{"formula": "TaB", "sg": "Cmcm", "xc": "r²SCAN", "magnetic moment per atom [Bohr magnetons per atom]": 0.00}
{"formula": "LuCuGa₂", "sg": "Cmcm", "xc": "r²SCAN", "crystallographic density Dx [g/cm³]": 9.33, "decomposition energy (negative if stable) [meV atom⁻¹]": 4, "cohesive energy of the solid [eV atom⁻¹]": 3.99, "DOS at EF [per eV per atom]": 0.35}
{"formula": "Ta₆MoFe", "sg": "Pm-3", "xc": "r²SCAN", "area-weighted mean surface energy from the Wulff construction [J m⁻²]": 2.716, "flatness of the Wulff polyhedron": 1, "elongation of the equilibrium morphology": 1, "particle sphericity from the Wulff construction": 0.98, "energy of formation of a 5 nm nanocrystal [eV atom⁻¹]": 0.374}
{"formula": "LuScN₂", "sg": "R-3m", "xc": "PBE0", "computed E_gap [eV]": 1.48}